Q: What does DFT (r2SCAN) give for CoPdAuAgSn4 in Cm?
A: The atomic volume is 20.4 A^3/atom.

Task: estimate the hybrid DFT (HSE06) result for cubic CsKUBr6 in F-43m.
Answer: net spin moment 0.22 μB/atom